amorphous indium gallium zinc oxide (In:Ga:Zn = 1:2:1 in atomic ratio) with interstitial oxygen, where, in charge state 0, a peroxide bond joins an O lying 2.03 Å from Zn and 2.17 Å from In to an O lying 2.18, 2.25 and 2.52 Å from three In atoms, E_F at the conduction band bottom, referenced to half the energy of O₂
functional: HSE06 (relaxed in HSE06)
remark: a learned potential made the glass; not checked against measurements, and a related check on crystals missed; one site in one model
E_form, charge state 0: 0.68 eV
E_form, charge state -1: -0.56 eV
E_form, charge state -2: -2.23 eV

Mo(NH3)Br2 adsorbed on Mo/N-terminated β-Mo2N(001)
functional: rev-vdW-DF2
remark: this method missed its lab check; some starts fell apart, so it may be short-lived
formation energy relative to Mo(s), HBr(g), NH₃(g) and H₂(g): -4.10 eV

Rh(211) with adsorbed CCHCHCCCHO
functional: optB88-vdW//rev-vdW-DF2
remark: the same calculation in rev-vdW-DF2 missed its lab check
E_form (ref. CH₄(g), H₂O(g), H₂(g)): 6.22 eV

BC on the mixed nickel/silicon-terminated NiSi (111) surface
functional: rev-vdW-DF2
remark: this method missed its lab check
E_form (ref. BH₃(g), CH₄(g), H₂(g)): 0.89 eV